Compound & Symmetry & Method & Enthalpy of formation [eV/atom] \\
\hline
Cs$_{2}$O$_{3}$Pu & Cmc2$_{1}$ & r²SCAN & -2.44 \\
AlSc$_{3}$ & P6$_{3}$/mmc & r²SCAN & -0.29 \\
Ag2HgCl6 & P21/c & r2SCAN+rVV10 & -0.64 \\
Gd2Pd2O5 & P42/m & r²SCAN & -2.36 \\